Simulation summary

Crystal & Symmetry & System & Theory & Remark & Surface energy [J/m²] & experiment \\
\hline
tetragonal Sc$_{2}$BiO (scandium bismuth oxide) & P4/nmm, No. 129 & (100) facet, 10.5 Å thin film & LDA & doubtful: it includes the strain energy of another functional's geometry & 1.2 & - \\
4H-Ag(11$\bar{2}$0) & - & 5.7 Å thin film & PET-MAD-S 1.6 (machine-learned potential) & - & 1.1 & Ag (Fm-3m): mean surface energy 1.14 J/m² (crystal-vapour) \\
RuBiAs & P21/c & (010) surface, 12.9 Å film & r²SCAN+SOC & doubtful: it includes the strain energy of another functional's geometry & 0.9 & - \\
lacunar spinel V4GaSe8 & F-43m & (001) surface, 15.1 Å film & PBEsol & - & 0.4 & - \\
hexagonal intermetallic Sc$_{3}$Zr(0001) & P6$_{3}$/mmc, No. 194 & 5.1 Å thin film & SevenNet-0 (machine-learned potential) & - & 1.0 & - \\
tetragonal intermetallic ScV$_{4}$Ru$_{5}$(101) & P4/mmm, No. 123 & 11.8 Å thin film & GAM & doubtful: it includes the strain energy of another functional's geometry & 3.0 & - \\
Sc4GaN5 & Immm & (010) surface, 6.7 Å film & r²SCAN & - & 1.2 & - \\
InGa4PAs4 & Imm2 & (010) surface, 8.1 Å film & PBEsol+D3(BJ) & doubtful: it includes the strain energy of another functional's geometry & 0.9 & - \\
Ca2MoN3 & P-1 & (001) surface, 11.8 Å film & r²SCAN+D3(BJ) & - & 1.2 & - \\
YCoSi & P4/nmm & (100) surface, 9.8 Å film & PBEsol & - & 1.7 & - \\
Ti5Co3Al2 & P4/mmm & (110) surface, 4.0 Å film & PBEsol & - & 1.9 & - \\
Zr2Sb & I4/mmm & (100) surface, 10.2 Å film & optB86b-vdW & doubtful: it includes the strain energy of another functional's geometry & 1.7 & - \\